Simulation summary

According to rev-vdW-DF2, BHCl2 adsorbed on Mo(110) has a change in zero-point energy upon adsorption of 0 eV, a Bader charge on the adsorbate (net) of -0.82 e, a ΔΦ (after minus before adsorption) at one adsorbate per 1.12 nm² of -0.17 eV and an upper end of the adsorbate's harmonic vibrational spectrum of 1939 cm^-1.

According to rev-vdW-DF2, Ti(N(CH3)2)2Cl2 adsorbed on Si-terminated C54-TiSi2(111) has a change in zero-point energy upon adsorption of 0.11 eV, a Bader charge on the adsorbate (net) of -0.98 e, a ΔΦ (after minus before adsorption) at one adsorbate per 1.36 nm² of -0.29 eV and an upper end of the adsorbate's harmonic vibrational spectrum of 3043 cm^-1.

At the rev-vdW-DF2 level, the AlCl3/W(110) adsorption system (remark: some starts fell apart, so it may be short-lived) shows a change in zero-point energy upon adsorption of 0.01 eV, a Bader charge on the adsorbate (net) of -0.37 e, a ΔΦ (after minus before adsorption) at one adsorbate per 1.14 nm² of 0.36 eV and an upper end of the adsorbate's harmonic vibrational spectrum of 510 cm^-1.

According to rev-vdW-DF2, Zn(C$_2$H$_5$)(hfac) adsorbed on the Ru(0001) surface (hfac: hexafluoroacetylacetonate) has a change in zero-point energy upon adsorption of -0.08 eV, a Bader charge on the adsorbate (net) of -0.98 e, a ΔΦ (after minus before adsorption) at one adsorbate per 1.59 nm² of -0.08 eV and an upper end of the adsorbate's harmonic vibrational spectrum of 3046 cm^-1.